First-principles data

Q: What does HSE give for ordered Si$_{0.75}$Ge$_{0.25}$ (space group Fm-3m, no. 225)?
A: The average volume per atom is 15 Å³/atom.

Task: estimate the r2SCAN+rVV10 result for the Nb-Cr-Mo compound Nb$_2$Cr$_3$Mo (space group R-3m, no. 166).
Answer: average volume per atom 15 Å³/atom

Task: estimate the r2SCAN+rVV10 result for CaFeBiHfO6 (space group R3) (remark: not the ground state).
Answer: ΔH$_f$ -2.5 eV per atom

Q: What does r²SCAN give for the Co-Rh-Ir compound CoRh$_2$Ir (space group I-4m2, no. 119)?
A: The ΔH$_f$ is 0.0 eV per atom.

Q: What does HISS give for ordered Cd$_{0.25}$Hg$_{0.75}$S$_{0.25}$Te$_{0.75}$ (space group Amm2, no. 38) ((001)-plane biaxial strain: +1.6%)?
A: The average volume per atom is 32 Å³/atom.

Task: estimate the r²SCAN result for the yttrium boride Y$_2$B (space group R-3m, no. 166).
Answer: DOS near E$_F$ (about ±0.2 eV) 1.554 states/eV per atom and average v$_F$ 1.739 10⁵ m/s

Q: What does PBEsol+SOC give for NbPd2 (space group C2/m)?
A: The DOS near E$_F$ (about ±0.4 eV) is 0.631 states/eV per atom.

Task: estimate the HSE result for Li3Hf2ZrSe6 (space group P-31m).
Answer: longitudinal wave velocity of the polycrystalline aggregate 4.070 km/s, transverse sound velocity v$_t$ of the polycrystalline aggregate 2.432 km/s and Debye temperature from elastic wave velocities 296.6 K